First-principles data

[HISS] interstitial O near the interface of amorphous Al2O3 on amorphous InGa3Zn2O8, 0.2 Å into the amorphous Al2O3 from interface 1, bonded to 1 Ga + 1 O at charge +1, bonded to 2 Ga + 1 Zn at charge -2 (remark: one site in one model; the same calculation in HSE06 missed its lab check): transition level above valence band of amorphous InGa3Zn2O8 (+1/0) = 2.29 eV